We ran TPSS on intermetallic MnCu2Al (space group Fm-3m, No. 225) (lattice fixed to that of MnNi2Al) and found that its net spin moment is 0.85 Bohr magnetons per atom. In the lab, unstrained MnCu2Al (Fm-3m) shows a saturation moment per atom of 0.9 μB.